Computed values

Calculations on a film of TiAl (001) on LaRu2 (100) with r²SCAN+rVV10 yield an ideal work of separation of 4.54 J m-2, a d_min (film–substrate) of 2.43 Å and a contact potential difference Φ(TiAl) − Φ(LaRu2) of 0.93 eV. With r²SCAN+rVV10, we obtain for a film of OsP2 (101) on TiPtGe (100) an ideal work of separation of 2.89 J m-2, a d_min (film–substrate) of 2.47 Å and a potential step due to the interface dipole of 0.61 eV.